AlNiHo (P-62m), (0001) slab, Ho3Ni-terminated, with Ni2Al3 beneath and, on the other side, Ni2Al3-terminated, with Ho3Ni beneath by r2SCAN → average surface energy of the two slab faces 1.70 J m⁻², mean tensile surface stress τ (in-plane average) 1.2 N/m
Cd2BeO3 (Cmc21), (100) surface, ending in BeO over O and, on the other side, ending in O over Cd by r2SCAN → average surface energy of the two slab faces 0.98 J m⁻², mean tensile surface stress τ (in-plane average) -0.2 N/m
NiCoCaSi2 (I-4m2), (001) slab, Si-terminated, with CoNi beneath and, on the other side, Ca-terminated, with Si beneath by r2SCAN → average surface energy of the two slab faces 1.41 J m⁻², mean tensile surface stress τ (in-plane average) 0.5 N/m
Ni4LaB (P6/mmm), (10-11) slab, La-terminated, with Ni beneath and, on the other side, Ni-terminated, with Ni and 2 Ni beneath by r2SCAN → average surface energy of the two slab faces 1.79 J m⁻², mean tensile surface stress τ (in-plane average) 1.9 N/m
AgGaTeSe (I212121), (011) surface, ending in Se over Ga and, on the other side, ending in Ag over Te by r2SCAN+rVV10 → average surface energy of the two slab faces 0.42 J m⁻², mean tensile surface stress τ (in-plane average) 0.2 N/m
CuAu-type GaInAs2, (100) slab, InAs-terminated, with GaAs beneath and, on the other side, GaAs-terminated, with InAs beneath by r2SCAN+rVV10 → average surface energy of the two slab faces 0.74 J m⁻², mean tensile surface stress τ (in-plane average) 0.6 N/m
MgCa2O3 (P-3m1), (10-11) slab, terminated by a half layer of Ca, with O and Ca beneath and, on the other side, terminated by a half layer of Ca, with O and Mg beneath by r2SCAN → average surface energy of the two slab faces 1.20 J m⁻², occupied surface-state level above the bulk VBM 0.15 eV, unoccupied surface-state position below the conduction band edge 1.69 eV, mean tensile surface stress τ (in-plane average) 1.5 N/m
Al16Ru7Sc6 (Fm-3m), (100) slab, Sc4Ru3-terminated, with 4 Al beneath and, on the other side, terminated by 4 Al, with 4 Al and Sc beneath by r2SCAN → average surface energy of the two slab faces 1.91 J m⁻², mean tensile surface stress τ (in-plane average) 1.6 N/m
D022-Ga3Ti, (101) slab, Ga-terminated, with Ga and Ti beneath and, on the other side, Ga-terminated, with Ti beneath by r2SCAN → average surface energy of the two slab faces 1.56 J m⁻², mean tensile surface stress τ (in-plane average) 1.3 N/m
Co6FeMn (Amm2), (011) slab, terminated by a half layer of Co, with 2 Co and FeCo beneath and, on the other side, terminated by a half layer of Co, with MnCo beneath by r2SCAN → average surface energy of the two slab faces 2.71 J m⁻², mean tensile surface stress τ (in-plane average) 1.7 N/m
Nb8Cu2O21 (C2/m), (110) slab, O-terminated, with O and Nb2O beneath and, on the other side, O-terminated, with O and CuNb beneath by r2SCAN → average surface energy of the two slab faces 0.81 J m⁻², mean tensile surface stress τ (in-plane average) 1.1 N/m
Ga3Fe2Ti3 (P-62m), (0001) slab, Fe2Ga3-terminated, with 3 Ti beneath and, on the other side, terminated by 3 Ti, with Fe2Ga3 beneath by r2SCAN → average surface energy of the two slab faces 1.68 J m⁻², mean tensile surface stress τ (in-plane average) 1.6 N/m